DFT results

According to r2SCAN, ordered Hf0.5Zr0.5Cu3 in #25 has an Im ε_inter at ħω = 0.5 eV of 56, an Im ε_inter at ħω = 0.75 eV of 37, an Im ε_inter at ħω = 1 eV of 28, an Im ε_inter at ħω = 1.25 eV of 23, an Im ε_inter at ħω = 1.5 eV of 18 and an Im ε_inter at ħω = 2 eV of 16.
According to r2SCAN, Y5In2O in #62 has a volume of 25 Å^3/atom.
At the r2SCAN level, Sc2FeGeC in #123 shows a 3d-projected local density of states at the Fermi level per eV per scandium atom of 0.34, a 3d-projected local density of states at the Fermi level per eV per iron atom of 0.38, a 4s-projected local density of states at the Fermi level per eV per germanium atom of 0.017, a 4p-projected local density of states at the Fermi level per eV per germanium atom of 0.21 and a 2p-projected local density of states at the Fermi level per eV per carbon atom of 0.090.
According to r2SCAN+rVV10, Ba2GeBi2 in #14 has a volume of 38 Å^3/atom.